Calculated properties

## disilicon dinitride oxide, N primary knock-on atom (PKA), sinoite structure, axes c < b < a, PKA bonded to 3 Si, 200-atom supercell, 0 K, recoil about 3° off [010] and 26° from the nearest bond direction, impact parameter 0.6 Å to the N atom 2.8 Å ahead, single trajectory at 27.1 eV PKA energy
r2SCAN molecular dynamics results
final N_int + N_off-site + N_antisite: 2
number of same-species replacements: 0.00
final PKA displacement: 1.4 Å